First-principles data

formula & space group & system & theory & remark & surface energy γ [J m-2] \\
\hline
Sc$_3$HfO$_4$ (201) surface & #65 & - & r2SCAN & perhaps lowered by a distortion & 0.84 \\
SrPd$_4$Ga$_6$ (30-31) surface & #187 & - & r2SCAN & - & 1.03 \\
In$_2$(CN$_2$)$_3$ (11-20) surface & #167 & - & r2SCAN & - & 0.59 \\
Ba$_2$GeTe$_4$ (11-2) surface & #11 & - & r2SCAN & - & 0.27 \\
Mo5Cr11 & Pm & (101) surface & r2SCAN+rVV10 & - & 2.99 \\
Si$_2$BP (320) surface & #33 & - & r2SCAN & may be polar & 1.55 \\
Sc$_2$Se$_3$ (scandium(III) selenide) & #62 & (101) face & r2SCAN+rVV10 & - & 0.71 \\
Mg$_2$NiTa$_2$O$_8$ (20-1) surface & #12 & - & r2SCAN & may be polar & 1.13 \\